First-principles data

transition-state theory on HSE06-D3(BJ)//r²SCAN+rVV10 gives the reaction N-AlEt2* + NH3 → N-AlEt(NH2)* + C2H6 (co-reactant's ligand exchange; following N-H* + AlEt3 → N-AlEt2* + C2H6; the grafted Al is bonded to one N and two NH2 of the surface) on β-Si3N4(0001) with 6.0 NH2 and 6.0 NH per nm² (1.50 nm² cell) (remark: r2SCAN+rVV10 missed its lab check on barriers; a higher saddle may lie on the way; a lower path may exist) a log₁₀ of the rate of crossing the barrier from the gas, per free site, in s⁻¹, at p = 1 Torr and T = 100 °C of -16.3, a log₁₀ of the rate of crossing the barrier from the gas, per free site, in s⁻¹, at p = 1 Torr and T = 200 °C of -12.4, a log₁₀ of the rate of crossing the barrier from the gas, per free site, in s⁻¹, at p = 1 Torr and T = 300 °C of -9.8, a log₁₀ of the rate of crossing the barrier from the gas, per free site, in s⁻¹, at p = 1 Torr and T = 400 °C of -8.0, a common logarithm of the rate constant in s⁻¹ for the adsorbed reactant to cross the barrier at 100 °C of -10.3 and a common logarithm of the rate constant in s⁻¹ for the adsorbed reactant to cross the barrier at 200 °C of -5.6.

DFT (r2SCAN) gives slip by 1/6[11-2] on (111) in gallium(III) antimonide [F-43m] (glide set, ε⊥ = −3% (tension positive), work against the corresponding fixed normal stress included) a magnitude of the slip vector of 2.504 Å.

r²SCAN+rVV10//rev-vdW-DF2 predicts that Al(C2H5)(EtCp) adsorbed on Al/Ir-terminated IrAl(110) (remark: the same calculation in rev-vdW-DF2 missed its lab check) has an energy of formation from Al(s), CH4(g) and H2(g) of 5.68 eV.

HSE06 on r²SCAN+rVV10 geometries gives the 180° domain wall on (10-10) in wurtzite InN (the zigzag inversion boundary IDB*, at -4% biaxial strain across the polar axis) (remark: not checked against measurements; small changes of the gap are unreliable) a calculated band gap Eg (of a single domain, on the supercell's k-mesh) of 0.66 eV, a calculated band gap Eg (with the walls, on the supercell's k-mesh) of 0.73 eV, a VBM energy measured from the VBM of a single domain of 0.00 eV and a conduction-band edge shift relative to a single domain of 0.07 eV.

DFT-PBEsol predicts that Ru migration by the interstitial mechanism in HfO2 [Pca21] (path: the lowest for long-range travel along one line, charge +1) (remark: a rival form or path lies close; the supercell may bias an open shell's anisotropy; not checked against measurements) has a ΔP_min, lowest principal value of the transition-state elastic dipole tensor less the orientational average of the ground-state one (P > 0 for expansion) of -5.8 eV, a ΔP2 (ΔP1 ≤ ΔP2 ≤ ΔP3), principal values of the saddle-point elastic dipole minus the orientation-averaged ground-state dipole, positive = expansive of 3.1 eV and a max. principal value of the migration dipole tensor, transition state minus orientational average of the ground state (> 0 for expansion) of 18.1 eV.

HSE06 on r²SCAN geometries gives an H atom (of a hydroxyl; nearest O at 0.993 and 1.68 Å; its O has Zn at 2.02 Å (which has 4 O), Zn at 2.05 Å (4 O), In at 2.30 Å (6 O)) at interstitial H (charge +1; as a hydroxyl; nearest metals Zn at 2.3 Å, Zn at 2.4 Å, In at 2.7 Å, In at 2.8 Å and Ga at 2.9 Å) in amorphous 4:2:3 indium-gallium-zinc oxide (remark: such values missed their lab check, which had only other elements; a learned potential made the glass; the structure isn't a minimum in HSE06; includes a lasting rearrangement of the glass) a ²H quadrupole coupling constant C_Q of 0.209 MHz and an electric-field-gradient (EFG) asymmetry η of 0.05.

RPBE//r²SCAN+rVV10 predicts that the etch step (*Si)Si(OH)3 → *Si(OH) + Si(OH)2(g) (Si(OH)2 leaving) on H-Si(111) surface with each top Si atom singly terminated (lateral cell size: 1.15 nm²) (remark: r2SCAN+rVV10 missed its lab check on barriers; a lower path may exist; the products lie above the transition state; the saddle covers only part of the step) has an activation energy barrier of 1.81 eV and an overall Ea (max. rise from any state to a later one, incl. desorption) of 1.81 eV.

RPBE//rev-vdW-DF2 predicts that the loss of one H atom from adsorbed BHF2 to the Mo(321) surface, leaving BF2* and H* has an energy barrier for the surface reaction from the adsorbed initial state of 0.01 eV and an ETS − E(gas-phase reactant) of -0.51 eV.

PBE0-D3(BJ)//ωB97X-D3(BJ) predicts that the gas-phase ion-pair formation e⁻ + c-C6H12 → C6H11⁺ (SMILES [CH]1CCCCC1) + H⁻ + e⁻ (parent molecule: cyclohexane) (remark: not checked against measurements) has a 0 K thermochemical threshold energy of 10.43 eV.

DD-PBE0 on HSE06 geometries predicts that the P_{O} defect in indium gallium zinc oxide [P2/m] (Ga and Zn ordered in rows, charge 0, spin 1/2, on the O site with 2 Ga and 2 Zn at a mean 2.03 Å, about Cs symmetry, nucleus: O with 2 Ga at 1.86 to 1.87 Å and 1 Zn at 2.04 Å, 2.96 Å from the atom with the most spin) (remark: this charge is never the stable one) has a ¹⁷O Fermi contact term of -29.9 MHz, a ¹⁷O dipolar hyperfine coupling T (A∥ = a_iso + 2T) of -6.44 MHz, a ¹⁷O quadrupole coupling constant of 6.44 MHz and a N↑ − N↓ in the atom's Voronoi cell of 0.038 electrons.

r²SCAN+rVV10 gives a Ge3≡Ge• dangling bond near the SiO2/Ge(001) interface (1.1 Å into the Ge from interface 2, total charge 0, reaction: Ge• + H2 → Ge-H + H) (remark: one path at one site in one model; a doubtful saddle; no saddle lies above both ends; not checked against measurements) a ΔE‡ (forward) of 1.51 eV.

PBEsol + Landauer transport predicts that Co-decorated Σ11 (113)[1-10] STGB of FCC Rh (substitutional (Rh replaced), solute loading 1.19 atoms per nm²) (remark: the same calculation in r2SCAN missed its lab check on pure metals' clean boundaries; what a magnetic solute adds depends strongly on the functional; may not be converged) has a solute contribution to the specific grain boundary resistance of 0.022 fΩ m², a specific resistance of 0.223 fΩ m², a mean electron reflection probability of 34.4 % and a Landauer conductance divided by cross-sectional area of 1.541 ×10¹⁵ S/m².

HSE06-D3//r²SCAN+rVV10 predicts that HCl/Cl/Si0.5Ge0.5(100)-(2×1) with 1 ML Cl, i.e. one Cl per surface dimer atom (molecular adsorbate, areal density 0.82 nm⁻²) (remark: not checked against measurements; one random arrangement of the alloy) has a ΔE_ads (negative means binding) of -0.17 eV.

r²SCAN+rVV10 predicts that monoclinic (P21/c) Hf0.5Zr0.5O2 with Lu on 12.5% of the cation sites and Ta on 12.5% of the cation sites (stress-free, one quasi-random Hf12Zr12Lu4Ta4O64 cell) has a mean static dielectric constant at fixed strain of 19.1, a lowest principal clamped static permittivity ε^S of 15.4, an intermediate principal value of the clamped static dielectric tensor of 20.0 and a maximum principal static dielectric constant, strain-clamped of 21.8.

B3LYP-D4/C-PCM with no outer waters gives [Cu(NH3)5]2+ (solvent: water) (square pyramidal, doublet) a shortest bond length from Cu to ammonia of 2.066 Å and a longest bond length from Cu to ammonia of 2.256 Å.

ωB97X-D3(BJ) predicts that the gas-phase reaction Hf(CH3O)(MeCp)2(CH3) + cyclo[NHSiH2NHSiH2] → Hf(NHSiH2NHSiH2OCH3)(MeCp)2(CH3) (second reactant: a molecular model of a silazane ring of two Si; surface modeled: silicon nitride) has a Hf–O interatomic distance for the bond that reacts in the first reactant of 1.95 Å, a Mayer bond order in reactant 1 of the Hf–O bond involved in the reaction of 1.03 and a Hirshfeld charge of Hf in the first reactant of 0.56 e.

transition-state theory on rev-vdW-DF2//r²SCAN+rVV10 predicts that RuO4 adsorbed on a full inhibitor layer of aniline (bound by aniline → C6H6N* + ½ H2; 5.4 per nm²), less one molecule per cell, on bare Cu(111) (1.48 nm² cell, gas at 10 Pa) (remark: not checked against measurements; it binds more strongly between the inhibitors; the adsorbed precursor is ionized, so this holds only at about one per cell; with estimated vibrations) has a log10 θeq of the intact molecule at 250 °C, neglecting reactions of -7.1.

DFT-PBEsol gives vacancy-compensated Ca-doped HfO2 in the antipolar Pbca structure, 3.12% Ca on cation sites, 1.56% V_O on O sites (epitaxial constraint: polar phase (111), biaxial strain +2%, orientation of lowest energy for this phase, 1 SQS, Hf31CaO63) (remark: not checked against measurements) an energy difference from the polar Pca2_1 film, E − E_film(Pca2_1) of -5.2 meV per formula unit.

r²SCAN-D4//ωB97X-D3(BJ) gives the gas-phase dissociation OsO2Cl2 → OsOCl2 + O (remark: not checked against measurements) a bond cleavage energy at 0 K of 5.15 eV.

ωB97M-V//ωB97X-D3(BJ) gives the gas-phase dissociation AlH2(OSiMe3) → AlH(OSiMe3) + H (remark: not checked against measurements) a bond cleavage energy at 0 K of 3.64 eV.

r²SCAN+rVV10 predicts that a Si atom (in SiH2; bonded to 2 H, and to O and Si of the surface) of reacted SiH2 (inserted into a surface Si-O bond) on amorphous SiO2 with 4.1 OH per nm² (coverage 0.69 per nm²) (remark: one small patch, and a learned potential made the glass; the surface is metastable, as it has a lower form; other products may be lower) has a shortest Si–H bond of 1.47 Å, a longest Si–H bond length of 1.49 Å, a Si–O(surf) bond length of 1.67 Å, a bond length from adsorbate Si to surface Si of 2.36 Å and a perpendicular height above the outermost heavy atom of the adsorbate-free substrate of -1.3 Å.

LAK ΔSCF on r²SCAN geometries predicts that a random atom in amorphous 2:2:1 indium-gallium-zinc oxide (defect-free) (remark: not checked against measurements; a learned potential made the glass) has a mean Ga 2p core-level binding-energy shift over 16 sites (relative to the Ga mean in the defect-free film) of -0.10 eV, a shift in Ga 2p core-electron binding energy (ΔCEBE) from the Ga average of the film without defects, minimum of 16 sites of -0.51 eV, a Ga 2p BE shift vs. the defect-free film's Ga mean (highest of 16 sites) of 0.26 eV, a 1σ spread of the Ga 2p core-level binding-energy shift over 16 sites of 0.18 eV, a Ga 2p ⟨ΔEb⟩ over the 9 sites with bonds to 4 O (zero at the mean Ga binding energy of the film without defects) of -0.08 eV and a Ga 2p ⟨ΔEb⟩ over the 7 sites with bonds to 5 O (zero at the mean Ga binding energy of the film without defects) of -0.13 eV.

ωB97M-V/SMD//B3LYP-D4 with 12 explicit outer waters plus a DLPNO-CCSD(T) correction found without them predicts that the complexation of aqueous [Sb(OH)3] by C6H6O2 to form [Sb(C6H4O2)(OH)(H2O)] with loss of H2O (ligand, in any protonation state: catecholate) (remark: not checked against measurements, and ωB97M-V/SMD's mean absolute error on binding constants is 1.8 log units) has a logarithmic equilibrium constant log K at 25 °C of 2.8.

B3LYP-D4/C-PCM predicts that the first transition state in the aqueous cleavage of the Si-C bond of Si(OH)3-CH2SiH3 (a cluster model of SiC or SiCO) by F⁻ with NH4⁺ (3 further explicit waters, etchant at 1 mol/L, its parts already together, associative path; at this point: Si-F forms) has an internuclear distance of the scissile Si–C bond to the leaving group of 1.856 Å, an absolute value of the imaginary frequency of 159 cm-1, a Si-F distance (forming bond) of 2.308 Å and an angle between the incoming and leaving groups at the reaction center of 85 deg.